Simulation summary

Compound; System; Functional; Remark; Out-of-plane electric field in the film (negative if it opposes the polarization) [MV/cm]
(001)-oriented o-HfO₂ (Pca2_1) between two shorted SrVO₃(001) electrodes terminated by VO₂ planes; 8 cation layers thick, cubic perovskite SrVO₃ electrodes strained to the film, abrupt single-domain model, P relative to cubic fluorite; self-consistent HSE06 on r2SCAN+rVV10 geometries; "not checked against measurements; the electrode is strained by up to 7.2%; an electrode reconstructed; sensitive to spin; a hybrid is unreliable in the metal"; 4.7
ferroelectric o-phase (Pca21) Hf₀.₅Zr₀.₅O₂ (001) layer between two grounded N-terminated HfN (111) contacts; ordered alloy, 8 cation layers thick, HfN (NaCl structure) strained to the film's in-plane lattice, single-domain state, abrupt interfaces, polarization zero at cubic fluorite; RPBE on r2SCAN+rVV10 geometries; "not checked against measurements; the electrode is strained by up to 5.3%; an electrode reconstructed; sensitive to spin"; -3.6
a shorted capacitor of wurtzite ZnO (0001) between Mo-ended MoN(0001) electrodes; 8 cation planes thick, NiAs-type MoN strained to fit the film, single domain; LDA on r2SCAN+rVV10 geometries; "not checked against measurements; an interface reacted; a band edge is near the Fermi level in r2SCAN+rVV10, so carriers may spill into the film"; -1.3
short-circuited Mo(110)/HfO₂(001)/Mo(110) capacitor with a polar Pca2_1 film; monodomain film of 8 cation layers, body-centered cubic molybdenum strained to match it, abrupt interfaces, cubic fluorite as the nonpolar reference; PBEsol on r2SCAN+rVV10 geometries; not checked against measurements; 2.4
a shorted capacitor of polar (Pca21) Hf0.5Zr0.5O2 (001) between W(110) electrodes; 8 cation planes thick, ordered alloy, bcc W strained to fit the film, abrupt single-domain model, polarization counted from cubic fluorite, with Pt in place of the metal of the electrode's first plane at its top interface, polarized away from the top interface; TASK on r2SCAN+rVV10 geometries; "not checked against measurements; an electrode reconstructed"; -1.1
Pt(111)/Pca2_1-Hf₀.₅Zr₀.₅O₂(111)/Pt(111) junction in short circuit; ferroelectric: ordered alloy, 8 cation layers, single domain, electrodes: FCC Pt strained to the ferroelectric, interfaces: abrupt, polarization reference: cubic fluorite; TASK on r2SCAN+rVV10 geometries; "not checked against measurements; an electrode reconstructed"; -0.2
wurtzite Al₀.₈₆B₀.₁₄N(0001) slab between two MoSi₂(110) contacts held at equal potential; 8 cation planes thick, ordered alloy with zigzag chains of the rarer cation, tetragonal MoSi2 strained to fit the film, abrupt single-domain model; LDA on r2SCAN+rVV10 geometries; "not checked against measurements; an electrode reconstructed"; -2.1
a shorted capacitor of polar (Pca21) HfO2 (001) between Ti-ended TiN(111) electrodes; 8 cation planes thick, rock-salt TiN strained to fit the film, abrupt single-domain model, polarization counted from cubic fluorite, with 1/2 O removed and 1/2 F added for each outermost cation at its top interface, polarized away from the top interface; LDA on r2SCAN+rVV10 geometries; not checked against measurements; 0.0